Computed values

Calculations on Co5W [P-62m] with SevenNet-0 (machine-learned potential) (remark: without LO-TO splitting) yield a highest optical phonon frequency at Γ of 306 1/cm.